Compound  Symmetry  Method  Result
Cd2Hg2SeS3  C2  HSE06  harmonic mean of the directional hole effective masses 0.232 m_0; ΔH_mix relative to CdHgSe2 (I-42d) and CdHgS2 (I-42d) 3.262 meV per atom
LiAgAl2Se3Te  P1  PBEsol  softest optical mode frequency at q = 0 (negative if unstable) 41.10 cm^-1; mean clamped-ion dielectric constant 6.564; direction-averaged n(0) 2.562